{"compound": "wurtzite aluminium nitride", "system": "complex formed by substitutional Sc on the Al site and substitutional Si on the Al site, charge 0, spin 1/2, about C1 symmetry, nucleus: Al with 4 N at 1.87 to 1.90 Å, 5.29 Å from the atom with the most spin", "method": "PBEsol on HSE06 geometries", "quadrupole coupling eQVzz/h of ²⁷Al [MHz]": 2.34, "net spin on the atom (in its Voronoi cell) [electrons]": 0.008}